Compound, Symmetry, System, Theory, Remark, Result
tetragonal CePdAl3(1 0 0) surface, -, film thickness 10.6 Å, r2SCAN, -, electronic density of states near the Fermi level (within about 0.2 eV) 1.568 states/eV per atom
In3AlN3As, "P3m1, #156", "substitutional tin on the arsenic site, 1-in-4 replacement", r2SCAN, -, a-axis length 3.632 Å; unit-cell edge length c 12.17 Å; mean dopant–neighbour distance over the 4 closest atoms 2.629 Å; ΔV/V (per-atom volumes) 1.681 %
RhNi2Zn3(1 0 1) surface, "P4/mmm, #123", film thickness 11.0 Å, PBEsol, -, electronic density of states near the Fermi level (within about 0.2 eV) 0.530 states/eV per atom
Na3MgHP2O8, "P-1, #2", "substitutional silicon on the phosphorus site, 1-in-6 replacement", PBEsol, -, net spin magnetisation per cell 0.998 μ_B; maximum local spin moment 0.217 μ_B
Ta2Co, I4/mcm, "Pb substituting for Co, 1 in 8", r²SCAN+rVV10, -, electronic density of states near the Fermi level (within about 0.4 eV) 0.856 states/eV per atom
Sc2CuS, -, "(110)-oriented film, film thickness ~10 Å, plane indexed on the ordered lattice, Lu replacing the outermost Sc atoms", PBEsol, -, nearest-neighbor distance averaged over all atoms 2.503 Å; thickness between the outermost atoms 9.943 Å; minimum distance d_min from a substitution site to any atom in the rest of the slab 2.574 Å
HfGaAl, "P4/nmm, #129", "substitutional silicon on the gallium site, 1-in-8 replacement", r2SCAN, -, electronic density of states near the Fermi level (within about 0.4 eV) 0.380 states/eV per atom
CsInBr2, "C2/c, #15", -, GW (G0W0 from PBE), -, calculated energy band gap 3.90 eV
TaRuB, "Pmma, #51", "neutral ruthenium-site vacancy (3-fold site), 36-atom simulation cell, with respect to the elemental phases", HSE06, doubtful: it includes the strain energy of another functional's geometry, ΔEf 2.79 eV
Pt2GeBi, "Pbcm, #57", -, SG4, doubtful: it includes the strain energy of another functional's geometry, heat of formation -0.35 eV/atom
FeIr5(0 1 0) surface, "Cm, #8", film thickness 6.8 Å, HSE06, -, work function Φ 4.66 eV
chalcopyrite ZnSnN2(1 1 0) surface, -, film thickness 8.4 Å, HSE06, -, IP 6.03 eV
Ti3TaC, "C2/m, #12", "substitutional fluorine on the carbon site, 1-in-6 replacement", PBEsol, -, electronic density of states near the Fermi level (within about 0.4 eV) 1.089 states/eV per atom
MgSc2Hf, P4/mmm, "neutral Sc vacancy, 48-atom cell", optB88-vdW, -, electronic density of states near the Fermi level (within about 0.4 eV) 1.085 states/eV per atom
Sc6AlSn, P4/mmm, "Pb substituting for Sn, 1 in 4", HSE06, -, electronic density of states near the Fermi level (within about 0.4 eV) 1.229 states/eV per atom
Sr2ScBiO6(0 1 0) surface, "P21/c, #14", film thickness 11.6 Å, r²SCAN+D3(BJ)-ATM, -, IP 6.17 eV
Sc2In3(1 0 0) surface, "P4/m, #83", film thickness 17.7 Å, r²SCAN+D3(BJ), -, surface energy 1.28 J/m^2
ZrTaAlC, P63mc, -, HSE12s, -, calculated energy band gap 0.00 eV
La2TiIr4Ge3, "P-4m2, #115", "neutral antisite titanium on the germanium sublattice (4-fold site), periodic cell with 30 atoms", r2SCAN, "doubtful: the average over energy may be far from the value at the Fermi level itself, and can even change the other way", electronic density of states near the Fermi level (within about 0.4 eV) 0.628 states/eV per atom
KCoCl3, -, "(10-10) film, about 12 Å thick (on the ordered crystal's own axes), with Cs for the outermost K", HSE06, -, IP 5.87 eV
MoReS4, "Pm, #6", "2D slab, 1-layer", HSE06+D3(BJ), -, calculated minimum direct band gap 1.284 eV; hole conductivity effective mass (directional harmonic mean) 1.007 m_e
MgScZr, -, "(100) film, about 8 Å thick, with Cd for the outermost Mg", LDA, -, calculated energy band gap 0.00 eV
FePd2Ni6(1 0 0) surface, "C2/m, #12", film thickness 10.2 Å, r2SCAN, -, electronic density of states near the Fermi level (within about 0.2 eV) 1.005 states/eV per atom; spin polarization near the Fermi level -69.62 %; maximum local spin moment 3.261 μ_B
D022 TaPd3, "I4/mmm, #139", "substitutional cadmium on the tantalum site, 1-in-9 replacement", PBEsol, -, electronic density of states near the Fermi level (within about 0.4 eV) 0.429 states/eV per atom
InGaAlAsSb2, P1, -, r2SCAN, -, a-axis length 4.344 Å; length of lattice vector b 6.144 Å; unit-cell edge length c 7.488 Å; density ρ 5.092 g/cm3; nearest-neighbor distance averaged over all atoms 2.559 Å; mean nearest-neighbour (NN) distance of gallium for a coordination number of 4 2.609 Å
Al5P2AsSb2(11-20) surface, "R3m, #160", film thickness 6.1 Å, PBEsol, -, surface energy 0.73 J/m^2
Sc10Ga3As3, P-62m, -, r²SCAN-L, doubtful: it includes the strain energy of another functional's geometry, heat of formation -0.88 eV/atom
HfSn4SSe9, -, "Cl substituting for Se (site 2 of 9) in a sheet, 1 in 18", HSE06, "doubtful: the k-mesh, or the interpolation on it, may be too coarse", work function Φ 5.16 eV
Co2HfSi2, "I4/mmm, #139", "substitutional rhenium on the silicon site, 1-in-10 replacement", rev-vdW-DF2, -, electronic density of states near the Fermi level (within about 0.4 eV) 0.619 states/eV per atom
Ca2ScAgTe4, "P2/m, #10", -, HSE06, -, calculated energy band gap 0.98 eV
ZrTi3V2C6, C2/m, "Pb substituting for V, 1 in 6", PET-OMat-S (machine-learned potential), -, substitutional energy 7.78 eV
Rh3Al(1 0 0) surface, "I4/mmm, #139", film thickness 5.7 Å, HSE06, "doubtful: the k-mesh, or the interpolation on it, may be too coarse", work function Φ 4.89 eV